First-principles data

formula & system & theory & remark & Al 2p3/2 core ionization energy (relative to the vacuum level of the surface with no adsorbate, calibrated using one experimental peak) [eV] \\
\hline
bare α-Al2O3(0001) & surface Al atom (bonded to 3 O, and to O of the adsorbate; 0.4 Å above the adsorbate-free surface's top heavy atom) beside intact adsorbed AlMe2(OiPr), coverage 0.73 per nm² & r²SCAN ΔSCF on r²SCAN+rVV10 geometries & its lab check passed, but had no case like this; its calibration, in a metal, may not carry over; at best metastable, as a reacted form is lower & 78.88 \\